## reaction Mo(CH2CHCH2)Cp(CO)2(g) + 3 CH3CH2OH(g) → Mo(s) + 8/3 CH3CHCH2(g) + 3 CH3CHO(g) + 2 CO(g)
optB88-vdW//rev-vdW-DF2 results
remark: this method missed its lab check, putting depositions too far uphill
reaction energy from total electronic energies: 3.03 eV
ΔG at 200 °C with each gas at 1 bar: -0.47 eV
ΔG at 300 °C with each gas at 1 bar: -1.11 eV
ΔG at 400 °C with each gas at 1 bar: -1.75 eV

## reaction 1/2 [RuF5]2(g) + 5/4 [AlH(CH3)2]2(g) → Ru(s) + 5/2 Al(CH3)2F(g) + 5/2 HF(g)
rev-vdW-DF2 results
remark: this method missed its lab check, putting depositions too far uphill
reaction energy from total electronic energies: -6.26 eV
ΔG at 200 °C with each gas at 1 bar: -8.66 eV
ΔG at 300 °C with each gas at 1 bar: -9.16 eV
ΔG at 400 °C with each gas at 1 bar: -9.66 eV